Simulation summary

- C₂HfTi₃ (#194), neutral hafnium vacancy (VHf), 48 atoms/cell: HSE06 N(E) within ~0.4 eV of EF 0.439 states/eV per atom
- Co₃FePd₃ (#44), (100) facet, 5.3 Å thick layer: EAM (force field) γ_surf 1.94 J m⁻²
- BaNiPtP3 (P21/c): WC N(E) within ~0.4 eV of EF 0.273 states/eV per atom
- W2GeSi3 (P21/m), neutral Ge vacancy, 24-atom cell: HSE06 N(E) within ~0.4 eV of EF 0.292 states/eV per atom
- MnZn₅Zr₆ (#71): PBEsol E_form -0.26 eV per atom
- Mn2Pt10AsP (I4/mmm): HSE06 N(E) within ~0.4 eV of EF 0.333 states/eV per atom, spin polarisation near the Fermi level 11.68 %, maximum local spin moment 4.426 Bohr magnetons
- IrPS₃Se (#2), substitutional arsenic impurity at the selenium site (AsSe), 1 out of 6: rVV10 substitution energy 0.76 eV
- Al₃Ga₂ (#166), neutral aluminum interstitial (Alᵢ), 65-atom supercell, Al-rich conditions: HSE06 (remark: doubtful: it includes the strain energy of another functional's geometry) formation enthalpy 1.73 eV